Simulation summary

| Formula | Symmetry | System | Theory | Remark | Result |
|---|---|---|---|---|---|
| Zr5Pb3Sb | P6_3/mcm | neutral Pb_Zr defect (8-fold site), 36-atom cell | HSE | - | density of electronic states g(E) within roughly 0.4 eV on either side of the Fermi level 0.443 states/eV per atom |
| TiAu2Cu | P4/mmm | Pd_Au defect, 1 in 16 | GGA-PBEsol | - | density of electronic states g(E) within roughly 0.4 eV on either side of the Fermi level 0.689 states/eV per atom; DOS spin polarization near E_F 3.11 %; net spin magnetic moment per cell 4.567 Bohr magnetons; maximum atom-resolved spin moment 0.498 Bohr magnetons |
| orthorhombic SrCuO2 | - | - | BEEF-vdW | - | density of electronic states g(E) within roughly 0.4 eV on either side of the Fermi level 0.183 states/eV per atom |
| TiW | I4/mmm | Hf_Ti defect (14-fold site), 1 in 16 | GGA-PBEsol | - | density of electronic states g(E) within roughly 0.4 eV on either side of the Fermi level 1.315 states/eV per atom |
| CaHf3N4 | P63/mmc | Zr substituting for Hf (site 1 of 2), 16.7% Zr | HSE12s | - | density of electronic states g(E) within roughly 0.4 eV on either side of the Fermi level 0.197 states/eV per atom |
| RhPtAl2 | Cmmm | neutral v_Al defect, 32-atom cell | GGA-PBEsol | - | density of electronic states g(E) within roughly 0.4 eV on either side of the Fermi level 0.289 states/eV per atom |
| Sc7As2Te2 | Imm2 | neutral Te vacancy (8-fold site), 33-atom cell | HSE | doubtful: the average over energy may be far from the value at the Fermi level itself, and can even change the other way | density of electronic states g(E) within roughly 0.4 eV on either side of the Fermi level 0.554 states/eV per atom |
| ScBiS2 | C2/c | - | HSEsol | - | density of electronic states g(E) within roughly 0.4 eV on either side of the Fermi level 0.121 states/eV per atom |
| VSb2Se4 | P-1 | - | r²SCAN+rVV10 | - | density of electronic states g(E) within roughly 0.4 eV on either side of the Fermi level 0.194 states/eV per atom; DOS spin polarization near E_F 71.62 %; maximum atom-resolved spin moment 2.585 Bohr magnetons |
| Al4Zr2C5 | C2/m | Li substituting for Al (site 2 of 2), 1 in 12 | GGA-PBEsol | doubtful: it relaxed to a cell whose proportions differ from the given one's by over 8% | density of electronic states g(E) within roughly 0.4 eV on either side of the Fermi level 0.265 states/eV per atom |
| Sc2HfIn | P4/mmm | - | GGA-PBEsol | - | density of electronic states g(E) within roughly 0.4 eV on either side of the Fermi level 0.975 states/eV per atom |
| CrAg3Se4 | P-43m | - | LDA | - | density of electronic states g(E) within roughly 0.4 eV on either side of the Fermi level 0.508 states/eV per atom; DOS spin polarization near E_F 50.29 %; maximum atom-resolved spin moment 1.867 Bohr magnetons |